ilmenite CdSnO3, hafnium substituting for cadmium, 1 in every 8 substituted by DFT (r2SCAN) → lattice parameter a 5.530 angstrom, c 14.99 angstrom, ⟨dNN⟩ (dopant site, 6-fold coordination) 2.134 angstrom, atomic volume change ΔΩ/Ω0 0.927 %
CaMgP in I4/mmm by DFT-LDA → c44 44.66 GPa, ν_VRH 0.191, longitudinal sound velocity vl (polycrystalline) 7.015 km/s, polycrystalline transverse sound velocity 4.337 km/s, θD from elastic constants 525.1 K